Computed values

COOH* on Ir(111) at an EtCp precoverage of 1.9 nm⁻², 1.61 nm² cell by r²SCAN+rVV10//rev-vdW-DF2 (remark: the same calculation in rev-vdW-DF2 missed its lab check on clean surfaces; the clean surface's cell may differ in width) -> change in adsorption energy from the clean surface (positive if weaker) 0.06 eV